MgZn3Se4 (P-43m, no. 215), W-on-Mg substitution, chemically ordered alloy, elemental reservoirs (Δμi = 0 for all species) | rev-vdW-DF2 with HSE06 band edges (remark: not checked against measurements) | formation energy with Fermi level in mid gap: 5.09 eV | most stable charge with Fermi level in mid gap: 2 e
cubic Sc2O3 (Ia-3), Ni on Sc's site, on the 8a site with 6 O neighbours at a mean 2.12 Å, with the pure elements as reservoirs | r2SCAN with HSE06 band edges (remark: not checked against measurements) | formation energy with Fermi level in mid gap: 6.94 eV | most stable charge with Fermi level in mid gap: -1 e
In4AsP3 (P-43m, no. 215), Ni interstitial defect, chemically ordered alloy, elemental reservoirs (Δμi = 0 for all species) | rev-vdW-DF2 with HSE06 band edges (remark: a lower state may be missing; not checked against measurements) | formation energy with Fermi level in mid gap: 1.23 eV | most stable charge with Fermi level in mid gap: 0.00 e
GaAl3P4 (P-43m), Bi on Ga's site, an ordered alloy, with the pure elements as reservoirs | r2SCAN with HSE06 band edges (remark: not checked against measurements) | formation energy with Fermi level in mid gap: 2.77 eV | most stable charge with Fermi level in mid gap: 1 e
greenockite (CdS), Pd interstitial defect, using elemental reference phases for the atomic chemical potentials | DFT-HSE06 (remark: a lower state may be missing; a hybrid suits this metal reservoir poorly; not checked against measurements) | formation energy with Fermi level in mid gap: 1.03 eV | most stable charge with Fermi level in mid gap: 0.00 e | formation energy with Fermi level at valence band top (charge +2): 0.08 eV | formation energy with Fermi level at valence band top (charge +1): 0.18 eV | formation energy with Fermi level at valence band top (charge 0): 1.03 eV
rhombohedral LaAlO3 (R-3c), Ta on Al's site, with the pure elements as reservoirs | DFT-HSE06 (remark: a hybrid suits this metal reservoir poorly; not checked against measurements) | formation energy with Fermi level in mid gap: 0.25 eV | most stable charge with Fermi level in mid gap: 2 e | formation energy with Fermi level at valence band top (charge +2): -5.23 eV | formation energy with Fermi level at valence band top (charge +1): -0.57 eV | formation energy with Fermi level at valence band top (charge 0): 4.54 eV
Ga3AlP4 (P-43m), Pd on Ga's site, an ordered alloy, with the pure elements as reservoirs | r2SCAN with HSE06 band edges (remark: not checked against measurements) | formation energy with Fermi level in mid gap: 2.22 eV | most stable charge with Fermi level in mid gap: -1 e
luzonite Ga3AlAs4 (P-43m), interstitial N, an ordered alloy, with the pure elements as reservoirs | DFT-HSE06 (remark: a lower state may be missing; not checked against measurements) | formation energy with Fermi level in mid gap: 2.52 eV | most stable charge with Fermi level in mid gap: -1 e | formation energy with Fermi level at valence band top (charge +1): 2.48 eV | formation energy with Fermi level at valence band top (charge 0): 2.55 eV | formation energy with Fermi level at valence band top (charge -1): 3.36 eV
PbZrO3 (Pbam), K on Pb's site, on the 4h site with 8 O neighbours at a mean 2.73 Å, with the pure elements as reservoirs | DFT-HSE06 (remark: not checked against measurements) | formation energy with Fermi level in mid gap: -1.62 eV | most stable charge with Fermi level in mid gap: -1 e | formation energy with Fermi level at valence band top (charge +3): -1.59 eV | formation energy with Fermi level at valence band top (charge -1): 0.35 eV
alpha-MoO3 (Pnma), B on Mo's site, with the pure elements as reservoirs | r2SCAN+rVV10 with HSE06 band edges (remark: not checked against measurements) | formation energy with Fermi level in mid gap: 3.91 eV | most stable charge with Fermi level in mid gap: 1 e
rhombohedral Bi2Se3, Zr-on-Bi substitution, using elemental reference phases for the atomic chemical potentials | rev-vdW-DF2 with HSE06 band edges (remark: not checked against measurements) | formation energy with Fermi level in mid gap: -2.80 eV | most stable charge with Fermi level in mid gap: 1 e
InSb, Re-on-In substitution, using elemental reference phases for the atomic chemical potentials | r2SCAN+rVV10 with HSE06 band edges (remark: an unsure finite-size correction; not checked against measurements) | formation energy with Fermi level in mid gap: 3.60 eV | most stable charge with Fermi level in mid gap: 0.00 e